Calculated properties

Compound, System, Functional, Remark, Energy relative to AcBbA BaAcB stacking [meV per unit cell], Spacing of the atomic planes bounding the van der Waals gap [angstrom]
a bilayer of α-In2Se3-type Ga2Se3 (fourfold side down) on α-In2Se3-type Ga2Se3 (fourfold side up) with its upper layer shifted 1/6 of the cell's long diagonal from AcBbA AcCbA stacking, "sites lettered from the bottom, anions in capitals, AcBbA BaAcB is at 1/3", r2SCAN+rVV10, not checked against measurements, 38.61, 3.571
bilayer of α-In2Se3-type Ga2S3 (fourfold side down) on α-In2Se3-type Ga2S3 (fourfold side up) in AcBbA CbBaC stacking, "sites lettered from the bottom, anions in capitals", rev-vdW-DF2, not checked against measurements; sensitive to the choice of valence shells, -2.53, 3.112
bilayer of α-In2Se3-type In2S3 (fourfold side down) on α-In2Se3-type In2S3 (fourfold side up) midway between AcBbA BaAcB and AcBbA CbBaC stacking, "sites lettered from the bottom, anions in capitals", rev-vdW-DF2, "not checked against measurements; a layer's own planes slip at some shifts, so it may keep its form only by symmetry; sensitive to the choice of valence shells", 18.44, 3.121